crystal  space group  theory  remark  energy of mixing from SnS2 and SnSe2 in the I-42d structure [meV/atom]
ordered SnSe₁.₂₅S₀.₇₅  P1  PBE  doubtful: it includes the strain energy of another functional's geometry  1.091